Calculated properties

amorphous InGaZnO4 of low density (5.24 g/cm³), O atom (bonded to 2 Ga and 1 Zn; 2.88 Å from the defect) at interstitial H (charge -1; as H on metal; nearest metals Ga at 1.6 Å, Zn at 2.4 Å, Zn at 2.4 Å, Zn at 2.8 Å and In at 3.0 Å) | r2SCAN (remark: such values missed their lab check; a learned potential made the glass; usually not the lowest form at this charge) | quadrupole coupling C_Q of ¹⁷O 4.02 MHz | field-gradient asymmetry η 0.89
an adlayer of CH2CHCH2 on Ir(211), 1.09 nm² cell | r2SCAN+rVV10//rev-vdW-DF2 | mean formation energy per adsorbate (0.9 per nm², against CH4(g) and H2(g)) 0.83 eV | mean formation energy per adsorbate (1.8 per nm², against CH4(g) and H2(g)) 0.88 eV | mean formation energy per adsorbate (2.7 per nm², against CH4(g) and H2(g)) 1.03 eV | mean formation energy per adsorbate (3.7 per nm², against CH4(g) and H2(g)) 1.36 eV | mean formation energy per adsorbate (4.6 per nm², against CH4(g) and H2(g)) 1.75 eV | mean formation energy per adsorbate (5.5 per nm², against CH4(g) and H2(g)) 2.07 eV
gaseous ReO2, name: rhenium dioxide | r2SCAN-D4//ωB97X-D3(BJ) (remark: not checked against measurements) | vertical electron affinity 2.26 eV | adiabatic electron affinity 2.28 eV | anion vertical detachment energy 2.32 eV
4H-SiC [P63mc], Co on Si's site, 4H polytype, hexagonal (h) Si site, charge +1, no free-carrier scattering, 1e20 defects/cm³, averaged over directions | r2SCAN + T-matrix and Boltzmann transport (remark: this method missed its lab check on dopants that give free carriers; the defect's scattering is probably a little low) | lattice thermal conductivity at 300 K (with only the defect's force-constant change) 341 W/(m K)
substrate-free Hf0.5Zr0.5O2 film 6 cation layers thick, cut parallel to the (110) plane of the tetragonal P42/nmc crystal, orientation referred to a 3.6 Å × 3.6 Å × 5.2 Å cell, cation planes alternately Hf and Zr, peroxide formed by adding 1 O per 26 Å² to each face | r2SCAN+rVV10 (remark: not checked against measurements; it may have no barrier to the lower form; only metastable) | polar displacement of the cations relative to the anions in the film's middle (in-plane magnitude) 0.044 Å | polar displacement of the cations relative to the anions in the film's middle (out-of-plane magnitude) 0.002 Å
the reaction Al(Me-amd)(CH3)2* → Al(Me-amd)(CH3)* + CH3* on Co(0001), Me-amd: N,N'-dimethylacetamidinate | harmonic transition-state theory on RPBE//rev-vdW-DF2 (remark: an earlier saddle may be higher; only an estimate, as no saddle converged; the reactant is unbound in this method, so this means little) | log10 of the forward rate constant in s⁻¹ (200 °C) 2.6 | log10 of the forward rate constant in s⁻¹ (300 °C) 4.2 | log10 of the forward rate constant in s⁻¹ (400 °C) 5.3
the gas-phase reaction Si(tBu)(NMe2)3 → SiH(NMe2)3 + Me2C=CH2 | PBE0-D3(BJ) (remark: not checked against measurements) | reaction enthalpy at 298 K 96.4 kJ/mol | reaction entropy at 298 K and 1 bar 188 J/(mol K)
InMe3 adsorbed on bare bixbyite Y2O3(111), coverage 0.52 per nm², intact | r2SCAN+rVV10 (remark: not checked against measurements) | adsorption energy (negative if bound) -2.12 eV
clean β-Ga2O3(010) surface, C atom (in C2H5S; bonded to 3 H and C) of reacted EtSH (split into C2H5S (on Ga) and H (on O)), surface coverage 0.73 nm⁻² | PBEsol ΔSCF on r2SCAN+rVV10 geometries (remark: not checked against measurements; the surface is metastable, as it has a lower form; other products may be lower) | core-level C 1s binding-energy shift (relative to C bonded to 3 H and C in gaseous EtSH) -0.27 eV
elementary step BCl3* → BCl2* + Cl* on B-covered Mo(321) with 23.4 preadsorbed B atoms per nm², simulation cell of 1.11 nm² in the surface plane | rev-vdW-DF2 (remark: this method missed its lab check on clean surfaces' barriers; the surface itself rearranges; the layer rearranges into a lower form than its reference; an adsorbed state may be short-lived; the layer has a lower arrangement that the search missed; the saddle has no imaginary mode on a rigid slab; counts from the reactant's rearranged layer) | activation barrier from the adsorbed reactant 0.02 eV
Ga/Ta-codoped ZrO2 in the antipolar Pbca phase, 12.5 cation% Ga and 12.5 cation% Ta, zero pressure, one Zr24Ga4Ta4O64 SQS | r2SCAN+rVV10 | effective coordination number of O 3.3 | mean bond length of O 2.113 Å
methylated a-SiO2 (SiOCH model) with 2.8 Si-CH3 and 1.4 OH per nm², reaction OH* + PhPO3H2 → C6H6O3P* + H2O (PhPO3H2 = phenylphosphonic acid), lateral cell area: 1.45 nm² | HSE06-D3(BJ)//r2SCAN+rVV10 (remark: not checked against measurements; one patch of a glass that a learned potential made; the slab may have a lower form) | reaction energy (from the separated reactants to the separated products) -0.70 eV